We ran HSE06 on Bi$_\text{Se}$ in rock-salt magnesium selenide (space group Fm$\bar{3}$m) (1-in-27 replacement) (remark: doubtful: it includes the strain energy of another functional's geometry) and found that its substitutional energy is 4.10 eV.
When the (001) surface plane of Ge$_6$Ta$_2$W (space group C222) (6.7 Å slab) is calculated with rev-vdW-DF2, the computed bandgap is 0.00 eV.
We ran r2SCAN on the (100) surface plane of CuLaZr (space group Cmcm) (10.1 Å slab) and found that its surface energy per unit area is 1.16 J/m^2.
When Ba$_2$PdSe (space group R$\bar{3}$m) is calculated with PBEsol (remark: doubtful), the electron effective mass is 0.26 m0.
We ran HSE06+D3(BJ) on a nanosheet of S$_2$SnTe$_2$Zr (space group Pm) (1L nanosheet) and found that its density of states within about 0.2 eV of the Fermi energy is 0.222 states/eV per atom.
We ran r²SCAN-L on Te substituting for Se (5-fold site) in BaBiSe3 (space group P-1) (1 in 18) (remark: doubtful: it includes the strain energy of another functional's geometry) and found that its substitutional energy is 0.49 eV.
When the (100) surface plane of Co$_4$Sb$_2$Sc (space group P4$_2$/mnm) (7.3 Å slab) is calculated with r2SCAN, the density of states within about 0.2 eV of the Fermi energy is 0.523 states/eV per atom, the spin polarization ratio near the Fermi energy is -49.91 % and the largest on-site spin moment is 1.954 μB.
When Te$_\text{Cl}$ (next to 6 Cs) in Ag$_2$Br$_2$Cl$_3$Cs$_3$ (space group Fmmm) (1-in-9 replacement) is calculated with DD-r²SCANH, the cell spin magnetic moment is 1 μB and the largest on-site spin moment is 0.860 μB.
When Ga$_\text{Si}$ in Cu$_4$NiS$_7$Si$_2$ (space group P1) (1-in-4 replacement) is calculated with PBEsol, the substitutional energy is 0.04 eV.
We ran PET-OMat-S (machine-learned potential) on Al$_2$Co$_2$Ti (space group R3m) and found that its ΔH$_f$ is -0.18 eV/atom.
When Hg substituting for In in Sc2InGaN4 (space group R3m) (1 in 4) is calculated with PBEsol (remark: doubtful: the moment doesn't fit the electron count, so bands are partly filled on this k-mesh), the computed maximum gap around the Fermi energy is 0.674 eV and the computed ε(lowest unoccupied) − ε(highest occupied) is 0.000 eV.
We ran PBEsol on Vac$_\text{O}^{0}$ (site 4 of 6) in Bi$_4$O$_{11}$V$_2$ (space group P$\bar{1}$) (cell size N$_{atoms}$ = 34) and found that its computed maximum gap around the Fermi energy is 1.407 eV and its computed ε(lowest unoccupied) − ε(highest occupied) is 1.407 eV.
When ordered TaSe$_{0.25}$S$_{1.75}$ (space group R3m) is calculated with r²SCAN+D3(BJ), the density of states within about 0.4 eV of the Fermi energy is 0.436 states/eV per atom, the Hill shear modulus is 25.91 GPa, the E$_{Hill}$ is 65.61 GPa, the enthalpy of mixing ΔH$_{mix}$ from the R$\bar{3}$m end members TaSe$_2$ and TaS$_2$ is 0.587 meV atom⁻¹ and the Poisson's ratio ν$_H$ in the Hill approximation is 0.266.
When V$_\text{H}^{0}$ (site 7 of 11) in FH$_{11}$Sc$_4$ (space group Cm) (32-atom simulation cell, with respect to the elemental phases) is calculated with LDA (remark: doubtful: it includes the strain energy of another functional's geometry), the ΔE$_f$ is 0.50 eV.
When Cl substituting for B in Cr2B (space group I4/mcm) (25% Cl) is calculated with r²SCAN-L, the density of states within about 0.4 eV of the Fermi energy is 0.937 states/eV per atom.
When N$_\text{O}$ (4-fold site) in Ba$_2$LaO$_6$Sb (space group C2/m) (1-in-24 replacement) is calculated with r2SCAN, the lattice parameter a is 10.58 Å, the b-axis length is 6.132 Å, the c lattice constant is 6.149 Å, the mean nearest-neighbor distance d$_{NN}$ of the dopant site is 2.044 Å and the volume change per atom is 0.551 %.
When BiSbTe$_3$ (space group Pmn2$_1$) is calculated with r²SCAN+D3(BJ), the lattice parameter a is 4.293 Å, the b-axis length is 13.04 Å and the c lattice constant is 12.25 Å.
When a (100)-oriented film of CoPt$_2$Rh$_6$ (ca. 11 Å thick, in the ordered crystal's own setting, outermost Rh sites occupied by Ir) is calculated with r2SCAN, the magnetic moment per atom is 0.67 μB per atom.
When the (100) surface plane of ordered Cd$_{0.8}$Hg$_{0.2}$S$_{0.8}$Te$_{0.2}$ (space group Imm2) (6.4 Å slab) is calculated with HSE06, the computed bandgap is 1.63 eV.
When the (100) surface plane of N$_3$Sc$_2$Y (space group P2$_1$/m) (5.6 Å slab) is calculated with LDA, the computed bandgap is 0.15 eV.
When ordered Sc$_{0.5}$Al$_{0.5}$N (space group P$\bar{4}$m2) is calculated with r2SCAN, the volume per atom is 12.4 Å3/atom.
We ran HSE06 on Ag$_\text{Sn}$ in Ba$_2$CaSe$_4$Sn (space group P2/m) (1-in-4 replacement) (remark: doubtful: a hybrid seldom loses a moment, so this one has probably kept a false state from its start) and found that its computed maximum gap around the Fermi energy is 2.110 eV, its computed ε(lowest unoccupied) − ε(highest occupied) is 0.000 eV, its cell spin magnetic moment is 0.000 μB and its largest on-site spin moment is 0.000 μB.
We ran PBEsol on RbVCl6 (space group C2/m) and found that its computed minimum direct band gap is 0.738 eV.
We ran PBEsol on V$_\text{Al}^{0}$ (5-fold site) in Al$_3$La$_2$Zn$_5$ (space group P$\bar{4}$m2) (cell size N$_{atoms}$ = 30) and found that its density of states within about 0.4 eV of the Fermi energy is 0.538 states/eV per atom.